r²SCAN+rVV10 predicts that the band of the bend of OH bonded to Si (mixed with the Si-O stretch of OH bonded to Si; the 3rd highest in wavenumber of 3 such; 2 modes per cell) at the reacting site before the step Sn-O-H* + HfCl4 → Sn-O-HfCl3* + HCl (earlier: SnCl4 binds at O-H and loses Cl as HCl, then H2O replaces the grafted group's Cl with OH, releasing HCl (three times)) on α-cristobalite SiO₂(101) slab bearing 4.9 single silanols (≡Si-OH) per square nanometer of surface (1.6 nm² cell) has a weight of the assigned motion in the band of 58 %. HISS + one-dimensional multiphonon theory with HSE06 coupling gives the carbon–tellurium complex (C(Si)–Te(Si)) in diamond cubic elemental silicon (net spin 1 μB at charge +1 and 0 μB at charge 0) (remark: other routes probably dominate; such values missed their lab check badly, and real capture can be far faster) a direct non-radiative multiphonon capture cross-section for electrons at 300 K, defect initially in charge state +1 of 3.3e-17 cm² and a hole trapping cross-section at 300 K, direct multiphonon mechanism, trap charge 0 before capture of 1.6e-20 cm². LDA gives 4-layer GaS with AbbA CaaC AccA CaaC stacking (sites lettered from the bottom, anions in capitals) (remark: not checked against measurements) a cell parameter a (kept at the isolated-layer value) of 3.532 Å, an electrostatic potential difference (vacuum above minus vacuum below) of 23.2 mV and an out-of-plane 2D polarisation (positive upwards) of 0.205 pC/m. G0W0@ωB97X-D3(BJ)//ωB97X-D3(BJ) predicts that gaseous CHF=CH (name: 2-fluorovinyl radical) (remark: not checked against measurements) has an ionization energy of occupied level 1, counted from the highest, degenerate levels grouped of 10.8 eV, an ionization energy of occupied level 2, counted from the highest, degenerate levels grouped of 11.1 eV, an ionization energy of occupied level 3, counted from the highest, degenerate levels grouped of 14.4 eV, an ionization energy of occupied level 4, counted from the highest, degenerate levels grouped of 16.5 eV, an ionization energy of occupied level 5, counted from the highest, degenerate levels grouped of 17.3 eV and an ionization energy of occupied level 6, counted from the highest, degenerate levels grouped of 17.7 eV. r²SCAN+rVV10 predicts that an isolated Nb adatom at the A-type step (square microfacet) of Ir(111) has a ΔE(terrace → step foot) of -1.529 eV. RPBE//rev-vdW-DF2 gives the dissociation of adsorbed CH₃CCHC(CH₂)O into adsorbed CH₂C(O)CHC and CH₃ on the Al-terminated Ni₂Al₃(101̄1) surface a reaction barrier measured from the adsorbed reactant of 1.00 eV. transition-state theory with Eckart tunneling on ωB97M-V//ωB97X-D3(BJ) predicts that the gas-phase ligand exchange SiHCl2CH2CH3 + Zn(C2H5)2 → SiHCl(CH2CH3)2 + Zn(C2H5)Cl (remark: not checked against measurements) has a log10 k_HPL at 100 °C (k in cm³/molecule/s) of -28.6, a log10 k_HPL at 200 °C (k in cm³/molecule/s) of -26.0, a log10 k_HPL at 300 °C (k in cm³/molecule/s) of -24.2 and a log10 k_HPL at 400 °C (k in cm³/molecule/s) of -22.9. r²SCAN-D4//ωB97X-D3(BJ) gives the bimolecular oxidative-addition reaction between RhH(CO)₃(g) and CH₃OH(g) producing RhH₂(CH₃O)(CO)₃(g) (remark: the same calculation in ωB97M-V missed its lab check on transition metals' reaction enthalpies) a ΔrH(298 K) of 54.2 kJ/mol. HSE06 gives the indium–lutetium complex (In(Hf)–Lu(Hf)) in monoclinic hafnium dioxide (net spin 1 μB at charge -1 and 0 μB at charge -2, in a metastable form at charge -1) (remark: one charge is never the lowest (negative U); the pair isn't bound at some charges; the host also self-traps holes; from an extrapolated curve; such barriers missed their lab check, and real ones can be far lower) a classical hole capture barrier at charge -2 from the configuration coordinate diagram of 0.02 eV and an Eb (Marcus), hole capture, q = -2 of 0.04 eV. RPBE gives the Mn_Cu substitutional defect at the Σ5(310)[001] STGB in fcc Cu (one Mn atom per 0.20 nm² of boundary, pulled along its normal at 0 K with the lateral lattice held, 40-site bicrystal 3.6 Å across at its narrowest with boundaries 12 Å apart, strain counted from the clean bicrystal's length, tension positive) a stress along the loading direction at 18% strain of 14.9 GPa and a stress along the loading direction at 18.75% strain of 15.1 GPa. r2SCAN gives an O atom (bonded to 3 Ga; 3.04 Å from the defect) at an O vacancy (charge +2; the missing O was bonded to 3 Ga; nearest metals Ga at 1.9 Å, Ga at 2.1 Å, Ga at 2.4 Å, Ga at 3.3 Å and Ga at 3.3 Å) in amorphous InGaZnO_x (In/Ga/Zn molar ratio 1/3/2) (remark: not checked against measurements; a learned potential made the glass; includes a lasting rearrangement of the glass; without the cell's charged background, about 0.2 eV higher per unit of positive charge; with the core hole its sign may differ) an O 1s binding energy shift in the initial-state approximation, relative to the O mean in the pristine film of 0.02 eV and an O 1s BE shift (initial state only, same atom, defective minus pristine) of -0.10 eV. rev-vdW-DF2//r²SCAN+rVV10 gives the reaction N(surface) + 2 H2O(g) → 2 O(surface) + NH3(g) + 1/2 H2(g) on initially bare ZrN(100), after replacing 7.2 N per nm² by 2 O each (0.84 nm² cell) (remark: not checked against measurements; a rebuilt layer, which a real surface needn't reach) an average ΔE of reaction over the coverage range from zero to the present coverage of -2.72 eV and a mean differential reaction energy over the coverage step from 4.8 per nm² to this coverage of -3.74 eV. HSE06 predicts that interstitial Pt in wurtzite CdS (space group P63mc) (remark: a lower state may be missing; spin-orbit coupling matters here, and is left out; less sure for a partly filled d or f shell; a charge may not be stable; this method missed its lab check) has a transition level ε(+/2+) measured from the VBM of 0.65 eV, a transition level ε(+/2+) measured down from the CBM of 1.58 eV, a transition level ε(0/+) measured from the VBM of 0.85 eV and a transition level ε(0/+) measured down from the CBM of 1.38 eV. r2SCAN predicts that Ge at the Σ13 (31-40)[0001] symmetric tilt grain boundary in hcp Ru (one solute atom per 0.83 nm²) (remark: not checked against measurements; the host has moments that may be an artifact) has a FS segregation energy with the solute staying at the site exposed by cleavage, substitutional site in bulk Ru as zero (negative = bound) of -2.30 eV. r2SCAN predicts that an In atom (neighbours O at 2.06, 2.07, 2.20 and 2.24 Å; nearest metal In at 2.98 Å; 1.99 Å from the defect) at an O vacancy holding one H (charge 0; as H on metal; the missing O was bonded to 4 In; nearest metals In at 1.9 Å, In at 2.0 Å, In at 2.5 Å, In at 2.9 Å and In at 4.1 Å) in amorphous InGaZnO_x (In/Ga/Zn molar ratio 10/1/1) (remark: not checked against measurements; a learned potential made the glass; it may ionize in a larger cell; this method's Ga and In couplings were 30 to 70% too small in two measured radicals; the isotropic part lacks core polarization; this form is never the stable one in HSE06) has an isotropic hyperfine constant A_iso of ¹¹⁵In of 1664 MHz, a ¹¹⁵In HFCC (smallest-magnitude principal component) of 1610 MHz, an A_mid(¹¹⁵In) (hyperfine principal value of intermediate magnitude) of 1620 MHz and a strongest principal hyperfine coupling to the indium-115 nucleus of 1761 MHz. optB88-vdW//rev-vdW-DF2 gives the reaction CoCp(CO)2* → CoCp(CO)* + CO* on Si-terminated CoSi2(111) precovered with 8.1 H per nm² (1.49 nm² cell) (remark: the same calculation in rev-vdW-DF2 missed its lab check on clean surfaces' barriers; the layer has a lower arrangement that the search missed) a reaction barrier measured from the adsorbed reactant of 0.70 eV and an ETS relative to the gas-phase reactant of -0.91 eV. r²SCAN ΔSCF on r²SCAN+rVV10 geometries gives a surface O atom (bonded to 3 La, and to W of the adsorbate; 0.7 Å below the adsorbate-free surface's top heavy atom) beside the adsorbed product of the step O-H* + WF6 → O-WF5* + HF on hydroxylated hexagonal La₂O₃(0001) (10.0 OH/nm²) (coverage 0.83 per nm²) (remark: its lab check passed, but had no case like this; one of several forms of this termination; the surface is metastable, as it has a lower form; the substrate's O line converged slowly; the product may have lower forms) an initial-state contribution to the O 1s core-level shift relative to the substrate peak of 1.50 eV. r²SCAN on r²SCAN+rVV10 geometries gives the reaction Hf-O + CH3OH → Hf-OCH3 + H-O of one molecule with one Hf-O bond in amorphous HfSiO₄ network (lowest found in a search over such bonds) (remark: the same calculation in r2SCAN+rVV10 missed its lab check on reaction energies; a learned potential made the glass; the search is unsure in glasses with a metal; the attacked bond doesn't fully break) a reaction energy relative to the gas-phase molecule and the pristine glass (negative = exothermic) of -1.02 eV. RPBE predicts that cubic CoAl (cobalt monoaluminide) (space group Pm3̄m) (in uniaxial strain normal to (100), lateral lattice held) (remark: past the first instability in r2SCAN) has a true axial stress σt under 48% tensile strain of 33.9 GPa, a true axial stress σt under 51% tensile strain of 34.2 GPa, a true axial stress σt under 54% tensile strain of 34.4 GPa, a true axial stress σt under 57% tensile strain of 34.4 GPa, a true axial stress σt under 60% tensile strain of 34.2 GPa and a true axial stress σt under 63% tensile strain of 33.9 GPa. LDA predicts that (Zn + Ta)-doped rutile TiO₂ (12-f.u. cell, Ti sites substituted with 2 Zn and 4 Ta) (lowest arrangement found, stress-free, space group Cmmm, the ideal rutile cell's axes a ≤ b) (remark: the same calculation in r2SCAN+rVV10 missed its lab check; undoped rutile TiO2 comes out much too soft) has a frequency of the soft mode polarized along a of 76 1/cm, an ω_soft (E ∥ b) of 76 1/cm, a soft phonon frequency for polarization along c of 121 1/cm, a relative weight of the soft mode in the phonon part of the permittivity (E ∥ a) of 0.21, a proportion of the ionic dielectric response along b arising from the soft phonon of 0.21 and a soft-mode share of the c-axis lattice permittivity of 0.32. r2SCAN predicts that O_i point defect near the interface of a-HfO₂ on a-InGaZnO₄ (3.2 Å into the amorphous HfO2 from interface 2, bonded to 1 Hf + 1 O at charge +2, bonded to 1 Ga + 2 In + 1 Zn at charge -2) (remark: one site in one model; the glass itself may hold the carrier; the defect moves or rebonds away from this site; not converged with the cell's size; its depth differs with its charge; the same calculation in HSE06 missed its lab check) has a (0/-2) charge transition level above the VBM of amorphous InGaZnO₄ of 0.83 eV. HISS predicts that an In vacancy near the Al₂O₃/InP(001) interface with In termination (3.5 Å into the InP from interface 1, the upper cation-terminated (001) face of InP against Al2O3, at a site bonded to 4 P) (remark: one site in one model; shallow levels aren't counted; the defect moves or rebonds away from this site) has an equilibrium charge state with EF = E_VBM of InP of 1 e and a thermodynamically stable charge state at EF = E_CBM in InP of -3 e. PBEsol on r²SCAN geometries gives a zinc dopant on a nitrogen site in trigonal Ta₂N (tantalum heminitride) (space group P3̄1m) (the lowest of the inequivalent sites, rich limits set by the pure elements or spontaneous vacancies, ignoring other compounds) (remark: not checked against measurements) a Zn impurity formation energy in the Ta-rich limit, referenced to bulk Zn of 3.78 eV and a Zn impurity formation energy in the N-rich limit, referenced to bulk Zn of 6.95 eV. HSE06 gives the carbon–vacancy complex (C(O)–V(O)) in α-aluminium oxide (space group R3̄c) (net spin 1 μB at charge +1 and 0 μB at charge 0, in a metastable form at charge +1) a transition level ε(0/+) measured from the VBM of 3.98 eV and a transition level ε(0/+) measured down from the CBM of 4.14 eV.